First-principles data

| formula | symmetry | theory | result |
|---|---|---|---|
| Fr4H3F | Pm-3m | r²SCAN+rVV10 | distance between the nearest francium and fluorine atoms 3.14 angstrom; distance between the nearest francium and hydrogen atoms 3.14 angstrom |
| Ta2CaCs2O7 | I4/mmm, tetragonal | r2SCAN meta-GGA | distance between the nearest tantalum and oxygen atoms 1.86 angstrom; distance between the nearest calcium and oxygen atoms 2.71 angstrom; distance between the nearest cesium and oxygen atoms 2.91 angstrom |
| Sn3Ni5 | C2/c, monoclinic | r2SCAN meta-GGA | distance between the nearest nickel and tin atoms 2.49 angstrom; nearest-neighbour spacing d(Ni–Ni) 2.59 angstrom |
| TlNaS2 | R-3m, rhombohedral | r2SCAN meta-GGA | distance between the nearest thallium and sulfur atoms 2.73 angstrom; distance between the nearest sodium and sulfur atoms 2.90 angstrom |
| Ba5Si2N6 | C2/c, monoclinic | r2SCAN meta-GGA | distance between the nearest silicon and nitrogen atoms 1.74 angstrom; distance between the nearest barium and nitrogen atoms 2.62 angstrom |
| VCrLi2Se4 | P2/m, monoclinic | r2SCAN meta-GGA | distance between the nearest chromium and selenium atoms 2.55 angstrom; distance between the nearest vanadium and selenium atoms 2.57 angstrom; distance between the nearest lithium and selenium atoms 2.73 angstrom |
| TiSrLi2O4 | P3_121, trigonal | r2SCAN meta-GGA | distance between the nearest titanium and oxygen atoms 1.81 angstrom; distance between the nearest lithium and oxygen atoms 1.93 angstrom; distance between the nearest strontium and oxygen atoms 2.60 angstrom |
| Ba12AgAu5 | C2/m | r²SCAN+rVV10 | distance between the nearest barium and gold atoms 3.25 angstrom; distance between the nearest barium and silver atoms 3.31 angstrom |
| TiZrSr2O6 | Fm-3m, cubic | r2SCAN meta-GGA | distance between the nearest titanium and oxygen atoms 1.95 angstrom; distance between the nearest zirconium and oxygen atoms 2.07 angstrom; distance between the nearest strontium and oxygen atoms 2.85 angstrom |
| RaSrCaSeO6 | F-43m | r2SCAN meta-GGA | distance between the nearest selenium and oxygen atoms 1.81 angstrom; distance between the nearest calcium and oxygen atoms 2.28 angstrom; distance between the nearest radium and oxygen atoms 2.90 angstrom; distance between the nearest strontium and oxygen atoms 2.90 angstrom |
| Pt3Ni6La2Ca | R-3m, rhombohedral | r2SCAN meta-GGA | distance between the nearest nickel and platinum atoms 2.53 angstrom; distance between the nearest lanthanum and nickel atoms 2.91 angstrom; distance between the nearest calcium and platinum atoms 2.95 angstrom |
| CuAc2O4 | I4/mmm, tetragonal | r²SCAN+U | distance between the nearest copper and oxygen atoms 1.93 angstrom; distance between the nearest actinium and oxygen atoms 2.49 angstrom |
| Sc6RuRh | I4/mmm | r2SCAN meta-GGA | distance between the nearest scandium and rhodium atoms 2.77 angstrom; distance between the nearest scandium and ruthenium atoms 2.77 angstrom; nearest-neighbour spacing d(Sc–Sc) 3.09 angstrom |
| Ba3Pd3Pt | C2/m | r2SCAN meta-GGA | nearest-neighbour spacing d(Pd–Pd) 2.63 angstrom; distance between the nearest palladium and platinum atoms 2.69 angstrom; distance between the nearest barium and palladium atoms 3.10 angstrom |
| Sc4Nb2Al3C3 | C2/c | r2SCAN meta-GGA | distance between the nearest niobium and carbon atoms 2.13 angstrom; distance between the nearest scandium and carbon atoms 2.30 angstrom; nearest-neighbour spacing d(Al–Al) 2.76 angstrom |
| C12H10CoKN10 | C2/c | r²SCAN+rVV10 | distance between the nearest nitrogen and hydrogen atoms 1.01 angstrom; distance between the nearest carbon and hydrogen atoms 1.07 angstrom; distance between the nearest carbon and nitrogen atoms 1.16 angstrom; distance between the nearest cobalt and carbon atoms 1.87 angstrom; distance between the nearest potassium and nitrogen atoms 2.83 angstrom |